Computed values

* BeO [P42/mnm], +0.75% shear strain between [100] and [001]: r2SCAN total energy per atom referenced to zero strain 0.174 meV/atom, shear stress component 1.039 GPa